First-principles data

the reaction cyclo[CH2CH2CH2CH2CH2CH2]* → cyclo[CH2CH2CH2CH2CH2CH]* + H* on Rh(100) was studied in harmonic transition-state theory on optB88-vdW//rev-vdW-DF2 (remark: the same calculation in rev-vdW-DF2 missed its lab check on barriers), where its log10 of the forward rate constant in s⁻¹ (200 °C) equals 7.7, its log10 of the forward rate constant in s⁻¹ (300 °C) equals 8.6, its log10 of the forward rate constant in s⁻¹ (400 °C) equals 9.1, its log10 of the backward rate constant in s⁻¹ (300 °C, per site at unit coverages) equals 8.0 and its log10 of the reaction probability per collision from the gas (300 °C) equals -0.1.
Within harmonic transition-state theory on rev-vdW-DF2, the reaction MoCp(CO)2(NO)* → MoCp(CO)(NO)* + CO* on Mo(110) precovered with 9.1 NH per nm² (in-plane cell area 1.75 nm²) (remark: this method missed its lab check on clean surfaces' barriers; the layer has a lower arrangement that the search missed; the barrier may be too high, as the path starts above the reactants' lowest state; may be too fast, as any rise to the separated fragments isn't counted) is found to have a log10 of the forward rate constant in s⁻¹ (200 °C) of -0.5, a log10 of the forward rate constant in s⁻¹ (300 °C) of 2.0, a log10 of the forward rate constant in s⁻¹ (400 °C) of 3.7 and a log10 of the reaction probability per collision from the gas (300 °C, if the layer doesn't block it) of 0.0.
the reaction Ir(CH2CHCHCH2)(Cp)* → Ir(cyclo[CCHCHCHCH])(CH2CHCHCH2)* + H* on Ir(211) precovered with 7.7 O per nm² (in-plane cell area 1.82 nm²) was studied in harmonic transition-state theory on rev-vdW-DF2 (remark: this method missed its lab check on clean surfaces' barriers; may be too fast, as any rise to the separated fragments isn't counted), where its log10 of the forward rate constant in s⁻¹ (200 °C) equals 1.9, its log10 of the forward rate constant in s⁻¹ (300 °C) equals 3.7, its log10 of the forward rate constant in s⁻¹ (400 °C) equals 5.1 and its log10 of the reaction probability per collision from the gas (300 °C, if the layer doesn't block it) equals 0.0.
the reaction Ru(acac)3* → Ru(CH3C(O)CHC(CH2)O)(acac)2* + H* on Ru(0001) predosed with 5.7 NH per nm² (1.59 nm² cell, acac: acetylacetonate) was studied in harmonic transition-state theory on RPBE//rev-vdW-DF2 (remark: may be too fast, as any rise to the separated fragments isn't counted; the reactant is unbound in this method, so this means little), where its log10 of the forward rate constant in s⁻¹ (200 °C) equals 11.0, its log10 of the forward rate constant in s⁻¹ (300 °C) equals 11.2 and its log10 of the forward rate constant in s⁻¹ (400 °C) equals 11.4.
the reaction cyclo[C(CH2CH3)(SiI2)CHCHCHCH]* → cyclo[C(CH2CH3)(SiI)CHCHCHCH]* + I* on Ni/Si-terminated NiSi(010) (axes b < a < c) was studied in harmonic transition-state theory on RPBE//rev-vdW-DF2 (remark: may include a sideways shift of the top layer, which this method favours), where its log10 of the forward rate constant in s⁻¹ (200 °C) equals 10.2, its log10 of the forward rate constant in s⁻¹ (300 °C) equals 10.6, its log10 of the forward rate constant in s⁻¹ (400 °C) equals 10.9 and its log10 of the backward rate constant in s⁻¹ (300 °C, per site at unit coverages) equals 7.1.
Within harmonic transition-state theory on rev-vdW-DF2, the dissociation of adsorbed CCHCHC(O)CCHCHC into adsorbed CCHCHCCCHCHC and O on Pt(111) (remark: this method missed its lab check on barriers) is found to have a log10 of the forward rate constant in s⁻¹ (200 °C) of -1.5, a log10 of the forward rate constant in s⁻¹ (300 °C) of 1.1, a log10 of the forward rate constant in s⁻¹ (400 °C) of 2.9 and a log10 of the backward rate constant in s⁻¹ (300 °C, per site at unit coverages) of 4.1.
the elementary step SiH2I2* → SiHI2* + H* on the Si termination of CoSi2(111) at 6.3 nm⁻² I precoverage (in-plane cell area 1.12 nm²) was studied in harmonic transition-state theory on RPBE//rev-vdW-DF2 (remark: the layer has a lower arrangement that the search missed; the reactant is unbound in this method, so this means little), where its log10 of the forward rate constant in s⁻¹ (200 °C) equals 0.3, its log10 of the forward rate constant in s⁻¹ (300 °C) equals 2.6 and its log10 of the forward rate constant in s⁻¹ (400 °C) equals 4.2.
Within harmonic transition-state theory on optB88-vdW//rev-vdW-DF2, the reaction Mo(PF3)* → Mo* + PF3* on Mo/Si-terminated tetragonal MoSi2(110) (remark: the same calculation in rev-vdW-DF2 missed its lab check on barriers; a ligand is bound by another atom than usual; the saddle has no imaginary mode on a rigid slab) is found to have a log10 of the forward rate constant in s⁻¹ (200 °C) of 10.6, a log10 of the forward rate constant in s⁻¹ (300 °C) of 10.9 and a log10 of the forward rate constant in s⁻¹ (400 °C) of 11.2.